Simulation summary

ZrO2(-111) (monoclinic, hydroxylated, bridging OH at 4.5 nm⁻²), surface Zr atom (bonded to 6 O; 1.4 Å below the adsorbate-free surface's top heavy atom) beside the adsorbed product of the step O-H* + O-Hf(C5H5)(NMe2)2* → (O)2Hf(C5H5)(NMe2)* + HNMe2 (earlier: HfCp(NMe2)3 binds at O-H and loses NMe2 as HNMe2), adsorption density 0.75 nm⁻² by r2SCAN+rVV10 (remark: the product may have lower forms) → distance from Zr to its nearest bonded O neighbour 1.97 Å, longest Zr–O bond length 2.21 Å